| Compound | Symmetry | Case | Theory | Remark | Result |
|---|---|---|---|---|---|
| dehydrated amorphous SiO2 surface exposing strained silicon atoms and bearing 1.4 free OH groups per square nanometer | - | N atom (in C3H8N; bonded to 2 C, and to Si of the surface) of reacted Hf(NEtMe)4 (split into C6H16HfN2 (on O and Si) and 2 × C3H8N (on Si)), surface coverage 0.69 nm⁻² | r2SCAN on r2SCAN+rVV10 geometries | one small patch, and a learned potential made the glass; the surface is metastable, as it has a lower form; other products may be lower | atoms-in-molecules (AIM) charge on N in the ground state -1.58 e; Bader charge on core-ionised N, counting the hole's positive charge -1.33 e; core-hole-induced increase in the adsorbate's Bader electron count (overestimates CT) 0.13 |
| B solute at the fcc Ir Σ3 (112)[1-10] STGB | - | interstitial dopant, areal concentration 2.76×10¹⁸ m⁻² | r2SCAN + Landauer transport | this method missed its lab check on pure metals' clean boundaries; may not be converged | impurity-induced excess boundary resistance (resistance × area) -0.050 fΩ m²; area-specific resistance 0.525 fΩ m²; average probability of electron reflection 51.2 %; ballistic Landauer conductance per unit area 0.9759 ×10¹⁵ S/m² |
| clean Cu(111) | - | inhibitor layer of pentanenitrile (bound by BuCN → C5H8N* + ½ H2), 1.48 nm² supercell | RPBE//r2SCAN+rVV10 | r2SCAN+rVV10 missed its lab check on layers' densities and losses; the full layer is unfavourable at 200 °C and 100 Pa; this layer may not form | stepwise reaction energy per added molecule for a coverage increase from 5.4 to 6.1 molecules/nm² 1.45 eV; stepwise reaction energy per added molecule for a coverage increase from 6.1 to 6.7 molecules/nm² 4.33 eV |
| the gas-phase reaction CoCp(CO)2 + Si(NH2)4 → Co(NHSi(NH2)3)(CO)2 + CpH | - | second reactant: a molecular model of an amino group; surface modeled: silicon nitride | PW6B95-D3(BJ)//ωB97X-D3(BJ) | not checked against measurements; another of the model's groups binds in the highest saddle, which may lie too low | activation enthalpy ΔH‡ at 298 K for the singlet pathway from isolated reactants 134.6 kJ mol⁻¹ |
| tetragonal zirconium dioxide | - | Si_O | G0W0@r2SCAN + r2SCAN relaxation energies | the host's gap may be too narrow; the carriers probably lie mostly on the host's atoms; not converged with the cell's size; not checked against measurements | ε(4-/3-) − Ev 5.33 eV |
| amorphous 3:1:2 indium-gallium-zinc oxide | - | Zn atom (neighbours O at 1.95, 1.96, 2.00 and 2.08 Å; nearest metal Zn at 2.97 Å; 2.32 Å from the defect) at interstitial H (charge +1; as a hydroxyl; nearest metals Zn at 2.3 Å, Zn at 2.3 Å, In at 2.6 Å, In at 2.9 Å and In at 3.0 Å) | DFT (r2SCAN) | such values missed their lab check; a learned potential made the glass | QCC C_Q for Zn-67 27.6 MHz; asymmetry parameter η of the electric field gradient tensor 0.19 |
| hexafluoroacetylacetone (enol) adsorbed on a free monolayer of MoS2 | - | molecular adsorption, coverage 0.72 nm⁻² | rev-vdW-DF2//r2SCAN+rVV10 | not checked against measurements | adsorption energy (negative if bound) -0.50 eV |
| gas-phase reaction AlH2(CH2CHCH2) → AlH + CH3CHCH2 | - | - | transition-state theory on CCSD(T)//PBE0-D3(BJ) with Lindemann falloff | the same calculation in ωB97M-V missed its lab check on main-group rates | log10 of the pressure-dependent rate constant in s⁻¹ at 300 °C and 100 Pa of N2 1.4 |
| the sixth transition state in the aqueous cleavage of the Si-N bond of Si(NH2)3-NHSi(CH3)3 (a cluster model of SiCN) by H3PO4 | - | 3 further explicit waters, etchant at 1 mol/L, associative path; at this point: Si-O forms | ωB97M-V/SMD//B3LYP-D4 | - | WBI of the Si–N bond to the leaving group 0.81; IAO charge on the central Si atom 1.77 e; net atomic charge of the leaving N from IAO population analysis -1.18 e; Wiberg bond index (WBI) for the incipient Si–O bond 0.06 |
| niobium metal (Nb) | Im-3m | free-standing (110) nanofilm (thickness 1.41 nm), d = 6 ML, current parallel to [1-1-1], T = 300 K | PBEsol + non-self-consistent spin-orbit coupling on rescaled r2SCAN geometries | not checked against measurements | width-normalised ballistic conductance for a chemical potential shift of -0.2 eV 28.2 G₀/nm; width-normalised ballistic conductance for a chemical potential shift of -0.1 eV 26.4 G₀/nm; width-normalised ballistic conductance for a chemical potential shift of +0.1 eV 23.8 G₀/nm; width-normalised ballistic conductance for a chemical potential shift of +0.2 eV 22.9 G₀/nm |
| the reaction SiBr2Cl2* → SiBrCl2* + Br* on Si-terminated TiSi(210) (axes b < c < a) | - | - | harmonic transition-state theory on RPBE//rev-vdW-DF2 | the saddle is mainly another motion than the bond's breaking; the reactant is unbound in this method, so this means little | log10 of the forward rate coefficient in s⁻¹ at 200 °C 9.3; log10 of the forward rate coefficient in s⁻¹ at 300 °C 9.9; log10 of the forward rate coefficient in s⁻¹ at 400 °C 10.3 |
| transition state (TS) for gas-phase formation of Mo(NHSi(OSiH3)3)Cl4 and HCl from MoCl5 and Si(NH2)(OSiH3)3 | - | doublet path; second reactant: a molecular model of an amino group on oxide; surface modeled: silicon oxynitride | ωB97X-D3(BJ) | - | magnitude of the imaginary wavenumber 597 cm-1; q_Hirshfeld (first reactant fragment) 0.09 e; spin density summed over the first reactant's atoms 0.99 |
| CHCHCHCHCHC* decomposition to CHCHCHC* + C2H2* on an Al-terminated γ-TiAl(110) slab | - | - | RPBE//rev-vdW-DF2 | - | energy barrier for the surface reaction from the adsorbed initial state 0.86 eV |
| gaseous GeMe3(CF3) | - | name: trimethyl(trifluoromethyl)germane | B2GP-PLYP-D3(BJ)//ωB97X-D3(BJ) | not checked against measurements | vertical ionization potential 10.80 eV; AIE 9.45 eV |
| D019 MgCd3 | - | r2SCAN-relaxed structure | DFT (r2SCAN) | - | ρ₀λ product along a (constant mean free path approximation) 13.0 ×10⁻¹⁶ Ω m²; resistivity–mean free path product for transport along c, constant-λ approximation 12.3 ×10⁻¹⁶ Ω m²; resistivity-mean free path product ρλ in the constant-λ approximation (from the orientationally averaged conductivity) 12.8 ×10⁻¹⁶ Ω m² |
| gaseous LaCp | - | name: (cyclopentadienyl)lanthanum | PBE0-D3(BJ)//ωB97X-D3(BJ) | not checked against measurements; a ground state's spin is unsure | AIE 4.78 eV; E(neutral) − E(anion) with both at the neutral equilibrium geometry 0.59 eV; AEA 0.61 eV |